Calculated properties

| crystal | symmetry | case | method | result |
|---|---|---|---|---|
| Si2N2O | - | PKA on the Si sublattice, sinoite-type, c < b < a setting, N_3O_1 site, 200-atom supercell, 0 K, PKA direction ~3° from [010], 31° from a nearest-neighbour bond direction, impact parameter 0.9 Å to the N atom 1.5 Å ahead | r²SCAN molecular dynamics | peak displacement of the struck atom (42.8 eV recoil) 5.72 Å; peak displacement of the struck atom (46.9 eV recoil) 6.11 Å; peak displacement of the struck atom (51.4 eV recoil) 6.52 Å |
| AlF3 | - | recoiling Al atom, α-AlF3 structure, bonded to 6 F, 176-atom cell at 0 K, kicked along [1 -0.14 -0.86 -0.18], 22° from pointing at a bonded neighbour, on a line that passes 0.5 Å from the F atom 4.1 Å ahead | r²SCAN molecular dynamics | peak displacement of the struck atom (11.9 eV recoil) 0.98 Å; peak displacement of the struck atom (17.2 eV recoil) 1.46 Å; peak displacement of the struck atom (20.6 eV recoil) 2.05 Å; peak displacement of the struck atom (24.8 eV recoil) 2.35 Å; peak displacement of the struck atom (29.7 eV recoil) 2.65 Å; peak displacement of the struck atom (35.7 eV recoil) 3.22 Å |
| MoS2 | - | PKA on the Mo sublattice, 2H polytype, 6-fold S-coordinated, 150-atom supercell at 0 K, r2SCAN+rVV10 lattice constants, recoil ~3° off a bond axis, pointing away from that neighbour, 42° from the nearest bond direction, 47° from the c axis, impact parameter 1.3 Å to the S atom 3.8 Å ahead | r²SCAN molecular dynamics | peak displacement of the struck atom (27.1 eV recoil) 4.60 Å; peak displacement of the struck atom (29.7 eV recoil) 4.68 Å |
| Sb2Te3 | - | PKA on the Sb sublattice, tetradymite, 6 Te neighbours, 140 atoms, 0 K, r2SCAN+rVV10 lattice, kick direction [-1 0.39 0.61 0.14], 19° off the nearest bond, impact parameter 1.0 Å at the Te atom 2.8 Å downstream | r²SCAN molecular dynamics | peak displacement of the struck atom (18.8 eV recoil) 4.02 Å; peak displacement of the struck atom (20.6 eV recoil) 4.27 Å; peak displacement of the struck atom (24.8 eV recoil) 4.80 Å; peak displacement of the struck atom (27.1 eV recoil) 5.67 Å; peak displacement of the struck atom (29.7 eV recoil) 5.92 Å |
| cubic MgO | Fm-3m | PKA on the Mg sublattice, struck atom coordinated to 6 O, 184 atoms per cell, 0 K, momentum transfer along [-1 0.09 0.76], 37° off the direction to a bonded atom, Mg lying 2.9 Å downrange at a lateral offset of 0.5 Å | r²SCAN molecular dynamics | peak displacement of the struck atom (11.9 eV recoil) 1.34 Å; peak displacement of the struck atom (17.2 eV recoil) 1.63 Å; peak displacement of the struck atom (20.6 eV recoil) 1.79 Å; peak displacement of the struck atom (24.8 eV recoil) 1.94 Å; peak displacement of the struck atom (29.7 eV recoil) 2.07 Å; peak displacement of the struck atom (35.7 eV recoil) 2.18 Å |
| WSe2 | - | PKA on the Se sublattice, 2H stacking, 3 W nearest neighbours, 0 K, 168-atom cell with r2SCAN+rVV10 lattice parameters, initial velocity roughly 3° from [11-20], at 47° to a bond, line of flight passing 0.2 Å from the Se atom 3.3 Å ahead | r²SCAN molecular dynamics | peak displacement of the struck atom (27.1 eV recoil) 2.93 Å; peak displacement of the struck atom (29.7 eV recoil) 3.73 Å |